Simulation summary

PBEsol+DMFT predicts that Ag2 Au1 Rh1 [Cmmm] has a largest paramagnetic-state d-shell local moment at long times of 0.355 μ_B, a largest instantaneous d-shell magnetic moment of 1.250 μ_B and a quasiparticle mass enhancement 1/Z of 1.417.
PBEsol+DMFT gives Ni5 P1 Zn1 [P4/mmm] a largest paramagnetic-state d-shell local moment at long times of 0.174 μ_B and a largest instantaneous d-shell magnetic moment of 0.976 μ_B.
PBEsol+DMFT gives Fe1 Ge2 [I4/mcm] a largest paramagnetic-state d-shell local moment at long times of 0.912 μ_B and a largest instantaneous d-shell magnetic moment of 1.890 μ_B.
PBEsol+DMFT gives the Ru_Fe defect (site 1 of 3) in Fe5 Ga3 [Cmmm] (10% Ru substitution) a largest paramagnetic-state d-shell local moment at long times of 1.971 μ_B and a largest instantaneous d-shell magnetic moment of 2.425 μ_B.
PBEsol+DMFT predicts that Al4 C6 Ti3 [R3̄m] has a largest paramagnetic-state d-shell local moment at long times of 0.000 μ_B and a largest instantaneous d-shell magnetic moment of 1.488 μ_B.
PBEsol+DMFT predicts that the As_Mn[0] defect in As1 Mn1 Rb1 [P4/nmm] (periodic cell with 24 atoms) has a largest paramagnetic-state d-shell local moment at long times of 3.481 μ_B and a largest instantaneous d-shell magnetic moment of 3.654 μ_B.
PBEsol+DMFT predicts that Cu4 Lu1 O8 Y1 [I4̄] has a largest paramagnetic-state d-shell local moment at long times of 0.325 μ_B, a largest instantaneous d-shell magnetic moment of 0.863 μ_B and a quasiparticle mass enhancement 1/Z of 2.091.
PBEsol+DMFT gives the Va_Te[0] defect (site 3 of 4) in Mo2 Te8 V1 W1 [Pmm2] (periodic cell with 24 atoms) (remark: doubtful: the cell, or its vacuum, may be too small for this result) a largest paramagnetic-state d-shell local moment at long times of 1.295 μ_B.